| Crystal | Space group | Case | Method | Remark | Result |
|---|---|---|---|---|---|
| Cr2 Zr1 | #63 | (001) face, terminated by half a layer of Cr over Zr | DFT (r2SCAN) | - | workfunction 3.11 eV |
| Ba2 Sn1 Te5 | #62 | (011) face, terminated by Ba over 2 Te | r²SCAN+rVV10 | - | tensile surface stress τ averaged over in-plane directions 0.4 N/m |
| monoclinic ZrO2 | P21/c | La on Zr's site next to a vacancy of O | DFT (r2SCAN) | - | transition level ε(2+/+) measured from the VBM -0.52 eV; transition level ε(+/0) measured from the VBM 3.16 eV; transition level ε(0/−) measured from the VBM 3.82 eV; transition level ε(−/2−) measured from the VBM 4.29 eV |
| zinc telluride | #63 | - | r²SCAN+rVV10 | - | shortest Zn–Te distance 2.68 angstrom |
| lead bromoiodide | #62 | iodine self-interstitial, in the growth environment that most promotes this defect | r²SCAN+rVV10 with HSE06 band edges | further charges may be stable | energy of defect formation with the Fermi level at the gap centre 2.99 eV |
| gadolinium ditelluride | #129 | - | r²SCAN+rVV10 | - | formation energy from the elements -1.40 eV per atom |
| Al2 Ba1 O7 Sb2 | #155 | aluminum-on-antimony antisite defect | hybrid DFT (HSE06) | further charges may be stable | transition level ε(0/2−) measured from the VBM 4.30 eV; transition level ε(0/2−) measured down from the CBM 0.15 eV |
| F2 O1 Pt1 | #29 | oxygen-on-fluorine antisite defect, Wyckoff position 4a at (0.16, 0.73, 0.17), chemical potentials set by the host's decomposition phases | r²SCAN+rVV10 with HSE06 band edges | further charges may be stable | energy of defect formation with the Fermi level at the gap centre 0.71 eV |
| disilicon dinitride oxide | #36 | defect pair of aluminum replacing silicon and a nitrogen vacancy | hybrid DFT (HSE06) | Al_Si–v_N can rearrange into a lower defect; v_N(0) can rearrange into a lower defect; v_N can rearrange into a lower defect | binding energy of the complex for $\mathrm{Al_{Si}}$′ + $\mathrm{V_{N}}^{×}$ → ($\mathrm{Al_{Si}}$-$\mathrm{V_{N}}$)′ (positive = bound) 0.57 eV |
| Mg2C3 | Pnnm | (001) surface, ending in Mg2C3 over Mg2C3, from the bulk band edges | DFT (r2SCAN) | - | IP 4.27 eV |
| Cu2 O7 Sr4 | #14 | nitrogen replacing oxygen, Wyckoff position 2a (0, 0, 0) | r²SCAN with HSE06 band edges | - | transition level ε(2+/+) measured from the VBM 0.85 eV; transition level ε(2+/+) measured down from the CBM 1.33 eV; transition level ε(+/0) measured from the VBM 1.24 eV; transition level ε(+/0) measured down from the CBM 0.93 eV |
| CsBa2Ta3O10 | P4/mmm | Ta vacancy | DD-RSH-CAM | - | transition level ε(4−/5−) measured from the VBM 2.62 eV; transition level ε(4−/5−) measured down from the CBM 2.12 eV |
| Hf3 O8 Ti1 | #2 | titanium self-interstitial | r²SCAN with HSE06 band edges | further charges may be stable | E$_{ZPL}$ (electron capture, initial charge +4) 2.56 eV; Franck-Condon shift d$_{FC}$ for capture of an electron by a center of charge +4 1.03 eV; average phonon energy for electron capture in charge state +4 66 meV; classical energy barrier to non-radiative electron capture by the defect in charge state +4 0.57 eV; PL peak position for radiative electron capture by the +4 charge state 1.53 eV; full width at half maximum of the emission band at 300 K for electron capture at charge +4 0.66 eV |
| As1 Ge1 Se1 | #52 | chlorine replacing selenium | DD-RSH-CAM | - | ZPL energy for hole capture by the 0 charge state 1.67 eV; lattice relaxation energy for hole capture by the 0 charge state 0.65 eV; mean energy of the phonons coupled to hole capture by a centre of charge 0 15 meV; lower-bound estimate of the Huang–Rhys parameter S for hole trapping in charge state 0 42.6; crossing-point barrier for nonradiative multiphonon hole capture by the center in charge state 0 0.41 eV; vertical emission energy for radiative hole capture by the 0 state 1.03 eV |
| rutile titanium(IV) oxide | - | nickel interstitial migration, doubly positive, unpaired electrons: 2 | RPA+ on HSE06's orbitals | By the program's test, r2SCAN's top is a crossing of two electronic states, and not a smooth saddle; this method missed its lab check | barrier height for migration in the [0 0 1] direction 0.88 eV |
| delta′-SrSiO3 | P21/c | Al on Si's site, site 4e at 0.16 0.09 0.41 | hybrid DFT (HSE06) | - | transition level ε(+/−) measured from the VBM 1.21 eV; transition level ε(+/−) measured down from the CBM 5.30 eV |